Calculated properties

Interstitial hydrogen in orthorhombic inverse perovskite Ca₃SiO [Pnma] was studied in HSE, where its transition level above valence band (+1/0) equals 0.61 eV and its transition level below conduction band (+1/0) equals 0.00 eV.

Within HSE, interstitial Rb in RbBe2P3O10 [C2/c] (remark: further charges may be stable) is found to have a transition level above valence band (+1/0) of 6.14 eV and a transition level below conduction band (+1/0) of 1.46 eV.

Within DD-RSH-CAM, interstitial hydrogen in Zn₄B₆O₁₃ [I4̄3m] is found to have a transition level above valence band (+1/-1) of 5.68 eV and a transition level below conduction band (+1/-1) of 1.90 eV.

P on Si's site in ZnGa2SiAs4 [I-42m] was studied in r²SCAN with HSE06 band edges, where its transition level above valence band (+1/0) equals 1.22 eV, its transition level below conduction band (+1/0) equals 0.46 eV, its transition level above valence band (0/-1) equals 1.41 eV and its transition level below conduction band (0/-1) equals 0.27 eV.

Aluminum at the germanium position in eulytite-type Bi₄Ge₃O₁₂ was studied in r²SCAN with HSE06 band edges (remark: further charges may be stable), where its transition level above valence band (0/-1) equals 0.76 eV and its transition level below conduction band (0/-1) equals 4.20 eV.

Within DD-RSH-CAM, a germanium interstitial in orthorhombic GeS [Pnma] (remark: further charges may be stable) is found to have a transition level above valence band (+4/+2) of 0.12 eV, a transition level below conduction band (+4/+2) of 1.53 eV, a transition level above valence band (+2/0) of 0.73 eV and a transition level below conduction band (+2/0) of 0.92 eV.

Cerium at the cadmium position in Cd₂OSe [I4̄2d] was studied in r²SCAN with HSE06 band edges (remark: further charges may be stable), where its transition level above valence band (+2/+1) equals 0.42 eV and its transition level below conduction band (+2/+1) equals 0.42 eV.

Within HSE, interstitial hydrogen in magnesium zinc selenide MgZnSe₂ [Pmn2₁] is found to have a transition level above valence band (+1/-1) of 1.73 eV and a transition level below conduction band (+1/-1) of 1.25 eV.

Carbon at the bismuth position in half-Heusler LaPdBi was studied in r²SCAN+rVV10 with HSE06 band edges, where its transition level above valence band (0/-1) equals 0.01 eV and its transition level below conduction band (0/-1) equals 0.47 eV.

Lithium at the magnesium position in barium magnesium fluoride Ba₂Mg₃F₁₀ [C2/m] (site 4i at 0.32 0 0.98) was studied in DD-RSH-CAM (remark: further charges may be stable), where its transition level above valence band (+1/0) equals 0.60 eV, its transition level below conduction band (+1/0) equals 12.80 eV, its transition level above valence band (0/-1) equals 4.11 eV and its transition level below conduction band (0/-1) equals 9.30 eV.

Within HSE, a sulfur-site vacancy in silver magnesium tin sulfide Ag₂MgSnS₄ [I4̄] (remark: further charges may be stable) is found to have a transition level above valence band (+2/+1) of 0.48 eV, a transition level below conduction band (+2/+1) of 1.44 eV, a transition level above valence band (+1/0) of 0.50 eV and a transition level below conduction band (+1/0) of 1.43 eV.

Mg on Cu's site in CuGa3As2Se2 [P-4m2] was studied in r²SCAN with HSE06 band edges, where its transition level above valence band (+1/0) equals 0.96 eV and its transition level below conduction band (+1/0) equals 0.01 eV.

Aluminum at the zinc position in chalcopyrite ZnSnP₂ [I4̄2d] was studied in HSE, where its transition level above valence band (+1/0) equals 1.66 eV and its transition level below conduction band (+1/0) equals 0.01 eV.

A zinc interstitial in magnesium zinc oxide Mg₃ZnO₄ [P4/mmm] was studied in HSE (remark: further charges may be stable), where its transition level above valence band (+2/+1) equals 3.73 eV, its transition level below conduction band (+2/+1) equals 0.79 eV, its transition level above valence band (+1/0) equals 3.99 eV and its transition level below conduction band (+1/0) equals 0.54 eV.

Within r²SCAN+rVV10 with HSE06 band edges, arsenic at the selenium position in rock-salt CaSe [Fm3̄m] is found to have a transition level above valence band (+1/0) of 0.33 eV, a transition level below conduction band (+1/0) of 2.64 eV, a transition level above valence band (0/-1) of 1.03 eV and a transition level below conduction band (0/-1) of 1.93 eV.

An yttrium-site vacancy in h-YInO₃ (site 4b at 1/3 2/3 0.04) was studied in HSE (remark: further charges may be stable), where its transition level above valence band (-2/-3) equals 1.48 eV and its transition level below conduction band (-2/-3) equals 2.11 eV.